DFT results

According to transition-state theory on HSE06-D3(BJ)//r2SCAN+rVV10 (no better than guessing on published processes), the initial uptake of BCl3 with no inhibitor on bare Si(100), with buckled dimers (p(2×2)) versus amorphous HfO2 with 6.7 OH per nm² (precursor at 10 Pa) (remark: r2SCAN+rVV10 missed its lab check on sticking probabilities; first steps on ideal surfaces, not a film's selectivity; one patch of a glass that a learned potential made; this approach missed its lab check on selectivity; uptake on HfO2 may be too high; uptake on bare Si may be too high) has a log10 of the uptake rate on bare Si over that on HfO2 (400 °C) of 0.0 and a log10 of the uptake rate on bare Si over that on HfO2 (500 °C) of -0.9.